Computed values

r2SCAN+rVV10 run on CuNpCl5 (space group C2/c, No. 15) finished: effective density of states at the valence band edge at room temperature = 3.3e+20 cm⁻³, energy offset ΔE to the next same-spin valence band = 0.00 eV, splitting between the highest spin-up and highest spin-down valence states = 0.20 eV
r2SCAN+rVV10 run on C12H12Br2Cl2CuN2 (space group P-1) finished: effective density of states at the valence band edge at room temperature = 9.6e+20 cm⁻³, energy offset ΔE to the next same-spin valence band = 0.63 eV, splitting between the highest spin-up and highest spin-down valence states = 0.58 eV
r2SCAN+U run on InCrUO6 (space group P-31c, No. 163) finished: effective density of states at the valence band edge at room temperature = 4.7e+20 cm⁻³, energy offset ΔE to the next same-spin valence band = 0.00 eV, splitting between the highest spin-up and highest spin-down valence states = 0.72 eV
r2SCAN+U+rVV10 run on Tl2VI4Cl2 (space group C2/m) finished: effective density of states at the valence band edge at room temperature = 1.3e+20 cm⁻³, energy offset ΔE to the next same-spin valence band = 0.00 eV, splitting between the highest spin-up and highest spin-down valence states = 0.01 eV